Calculated properties

Q: What does r2SCAN meta-GGA give for SnO2 (P42/mnm) with I on 1.04% of the O sites (5.7×10²⁰ cm⁻³) (periodic array of neutral dopants, at the undoped r2SCAN lattice, site symmetry m) (remark: not checked against measurements; another form is close in energy, and other methods may prefer it)?
A: The (c − c₀)/c₀ expected on cell optimisation is 0.432 %, the relative change in lattice parameter perpendicular to c at zero stress is 0.649 %, the linear lattice strain per unit dopant concentration is 10.03 Å3 and the computed band gap change due to dopant-induced lattice strain alone is -0.195 eV.